Task: estimate the rev-vdW-DF2 result for substitutional Sn on the As site in AsOF (Pna21, #33) (1 in every 8 substituted).
Answer: total spin magnetic moment of the cell 1.002 μB and maximum atom-resolved spin moment 0.440 μB

Task: estimate the DFT (LDA) result for Fe6CoPt2Ni (P4mm, #99).
Answer: magnetic moment per atom 1.95 μ_B/atom

Task: estimate the DFT-r2SCAN result for Mg2La2N2SO (Pm) (remark: doubtful: the cell and its end members may not have kept one structure).
Answer: alloy formation enthalpy from the Pmc21 parent compounds MgLaNO and MgLaNS 70.98 meV per atom

Q: What does DFT-PBEsol give for a (100) surface slab of MgZrSb (film thickness ~11 Å, plane indexed on the ordered lattice, In replacing the outermost Mg atoms)?
A: The mean nearest-neighbour distance is 2.931 angstrom, the thickness d from the bottommost to the topmost atom is 8.936 angstrom and the substituent–host nearest-neighbor distance in the film is 3.056 angstrom.

Task: estimate the WC result for a neutral F vacancy in AlSeO4F (P-1) (28-atom cell) (remark: doubtful: the cell, or its vacuum, may be too small for this result).
Answer: maximum atom-resolved spin moment 0.309 μB

Q: What does DFT-HSE06 give for ordered In0.75Ga0.25P0.25As0.75 (P1, #1)?
A: The calculated widest gap in the density of states around EF is 0.613 eV and the calculated highest occupied to lowest unoccupied eigenvalue gap is 0.613 eV.

Task: estimate the MS1 result for a sheet of Hf3Zr2Se10.
Answer: ionization potential (IP) 5.67 eV

Task: estimate the r2SCAN+SOC result for the (001) surface of Pd4Te (P-421c) (5.7 Å film).
Answer: WF 4.70 eV

Q: What does DFT-PBEsol give for ordered CdS0.5Se0.5 (R3m, #160)?
A: The cell volume per atom is 26.5 Å3/atom.

Q: What does DFT-HSE06 give for ordered Sn0.5Ge0.5Te (C2, #5)?
A: The calculated widest gap in the density of states around EF is 0.426 eV and the calculated highest occupied to lowest unoccupied eigenvalue gap is 0.426 eV.

Q: What does DFT-r2SCAN give for a neutral Ti interstitial in ZrTi3O8 (P-4m2) (48-atom cell, from the pure elements) (remark: doubtful)?
A: The ΔEf is 0.04 eV.

Task: estimate the optB88-vdW result for Ag2ZnSiS2Te2 (Fmm2).
Answer: density of states N(E) averaged over approximately EF ± 0.4 eV 0.082 states/eV per atom

Q: What does DFT-r2SCAN give for a neutral vacant S site (site 7 of 8) in ordered Cd0.5Hg0.375Zn0.125S (Pm, #6) (32-atom simulation cell, with respect to the elemental phases)?
A: The ΔEf is 2.97 eV.

Q: What does DFT-HSE06 give for the (010) surface of Ti2VSi2Ge (Cmmm) (10.7 Å film) (remark: doubtful: it includes the strain energy of another functional's geometry)?
A: The E_surf is 1.13 J m-2.

Task: estimate the r2SCAN+SOC result for Nb2CrRu (P4/mmm, #123).
Answer: density of states N(E) averaged over approximately EF ± 0.2 eV 0.395 states/eV per atom

Q: What does AM05 give for ordered Cd0.25Hg0.75Se0.25S0.75 (R3m, #160) (remark: doubtful: it includes the strain energy of another functional's geometry)?
A: The formation enthalpy is -0.26 eV atom⁻¹.

Q: What does DFT-r2SCAN give for ErAgW2O8 (C2/m, #12)?
A: The maximum atom-resolved spin moment is 2.929 μB.

Task: estimate the WC result for a (001) surface slab of Ti2Co (≈10-Å-thick layer, film plane {100} in the underlying cubic frame, outermost Ti exchanged for Nb) (remark: doubtful).
Answer: WF 4.76 eV

Q: What does LAK give for a neutral vacant Se site (site 3 of 5) in ZrPt3Se5Te3 (P3m1, #156) (36-atom simulation cell, with respect to the elemental phases) (remark: doubtful: it includes the strain energy of another functional's geometry)?
A: The ΔEf is 1.24 eV.

Experiment gives undoped HfSiO4 (amorphous) a band gap of 6.0 eV.
Q: What does GW (G₀W₀@r2SCAN) give for Br substituting for O in HfSiO4 (I41/amd) (1 in 24) (remark: doubtful)?
A: The calculated widest gap in the density of states around EF is 2.914 eV.

Task: estimate the HISS result for chromium monogermanide (CrGe) (P6/mmm, #191).
Answer: density of states N(E) averaged over approximately EF ± 0.2 eV 0.351 states/eV per atom

Task: estimate the r2SCAN+SOC result for substitutional Ta on the U site in Th3P4-type U3Sb4 (1 in every 12 substituted) (remark: doubtful: the moment doesn't fit the electron count, so bands are partly filled on this k-mesh).
Answer: calculated highest occupied to lowest unoccupied eigenvalue gap 0.000 eV

Task: estimate the DFT-HSE06 result for substitutional Au on the vanadium site in lutetium orthovanadate (LuVO4) (C2/c, #15) (1 in every 4 substituted).
Answer: lattice constant c 10.87 angstrom, average nearest-neighbor distance at the 4-coordinate dopant site 1.953 angstrom and relative change in volume per atom 0.710 %

Q: What does rev-vdW-DF2 give for substitutional Ti on the Ca site in CaMgY2Au4 (R-3m, #166) (1 in every 4 substituted) (remark: doubtful: it includes the strain energy of another functional's geometry)?
A: The substitutional energy is 1.08 eV.

Task: estimate the DFT-PBEsol result for Mo3As (Pm-3n).
Answer: formation enthalpy -0.07 eV atom⁻¹

Q: What does r2SCAN+SOC give for the (11-20) face of Ru2PtAg (R3m, #160) (film 8.1 angstroms in thickness)?
A: The calculated band-gap energy is 0.00 eV.

Task: estimate the DD-PBE0 result for SrReF6 (R-3, #148).
Answer: calculated widest gap in the density of states around EF 7.776 eV, calculated highest occupied to lowest unoccupied eigenvalue gap 7.776 eV and maximum atom-resolved spin moment 2.880 μB

Q: What does DFT-PBEsol give for the (11-20) face of InAl2BAs4 (R3m, #160) (film 5.9 angstroms in thickness)?
A: The E_surf is 0.49 J m-2.

Task: estimate the r2SCAN+D4 result for the (010) face of ordered Cd0.75Hg0.25S0.75Se0.25 (Cm, #8) (film 6.3 angstroms in thickness).
Answer: ionization potential (IP) 6.12 eV

Q: What does vdW-DF3-opt2 give for ordered Zr0.5Ti0.5Fe (P4/mmm, #123) (remark: doubtful)?
A: The density of states N(E) averaged over approximately EF ± 0.4 eV is 0.637 states/eV per atom.

Task: estimate the DFT-HSE06 result for substitutional Br on the S site in CdZn2STe2 (Imm2, #44) (1 in every 5 substituted).
Answer: calculated widest gap in the density of states around EF 1.581 eV and calculated highest occupied to lowest unoccupied eigenvalue gap 0.000 eV

Task: estimate the DFT (LDA) result for the neutral Zn self-interstitial in Ba2SrZn (P4/mmm, #123) (32-atom simulation cell, with respect to the elemental phases) (remark: doubtful: it includes the strain energy of another functional's geometry).
Answer: ΔEf 0.06 eV